r²SCAN predicts that Bi<sub>7</sub>O<sub>5</sub>F<sub>11</sub> (C2, monoclinic) has an E<sub>form</sub> of -2.20 eV/atom.
PBE+D3 predicts that BaEu2ZnO5 (Pnma) has an E<sub>form</sub> of -2.58 eV/atom.
vdW-DF3-opt2 predicts that BiTaO<sub>4</sub> (Pnna, orthorhombic) has an E<sub>form</sub> of -2.40 eV/atom.
LDA predicts that PtHg (P4/mmm, tetragonal) has an E<sub>form</sub> of -0.05 eV/atom.
PBE+D3 predicts that BeAl<sub>6</sub>O<sub>10</sub> (P2<sub>1</sub>/c, monoclinic) has an E<sub>form</sub> of -3.03 eV/atom. Measurements on BeAl6O10 (phase not stated) find a formation enthalpy of -1344.9 kcal/mol (298 K).
vdW-DF3-opt2 gives YbIn3 (Pm-3m) an E<sub>form</sub> of -0.39 eV/atom.
vdW-DF2 gives Hf<sub>5</sub>Sn<sub>3</sub> (P6<sub>3</sub>/mcm, hexagonal) an E<sub>form</sub> of -0.11 eV/atom.
RPA predicts that α-Mg<sub>3</sub>Sb<sub>2</sub> (geometry optimized at the r²SCAN+rVV10 level) has an E<sub>form</sub> of -0.53 eV/atom. Experiment gives it a formation enthalpy of -300.1 kJ/mol.
r²SCAN gives CsGeB<sub>3</sub>O<sub>7</sub> (Pna2<sub>1</sub>, orthorhombic) an E<sub>form</sub> of -2.39 eV/atom.
BEEF-vdW predicts that TiOCl (Pmmn, orthorhombic) has an E<sub>form</sub> of -2.37 eV/atom. As measured, it has a formation enthalpy of -184.2 kcal/mol (298 K).
RPBE gives Ba<sub>3</sub>GeS<sub>5</sub> (Pnma, orthorhombic) an E<sub>form</sub> of -1.55 eV/atom.
MACE-MPA-0 (a learned potential that was trained on PBE), at its own relaxed structure and not DFT's predicts that full-Heusler Pd<sub>2</sub>HfIn has an E<sub>form</sub> of -0.70 eV/atom.